Computed values

HSE06-D3//r2SCAN+rVV10 run on acetone adsorbed on amorphous SiO2 with 2.1 OSiMe3 and 2.1 OH per nm², coverage 0.69 per nm², reacted: C4H9O (with CH3 from the surface, on Si) (remark: not checked against measurements; one small patch, and a learned potential made the glass; the surface is metastable, as it has a lower form; other products may be lower) finished: adsorption energy of the reacted state relative to the gas-phase molecule (negative if exothermic) = -1.64 eV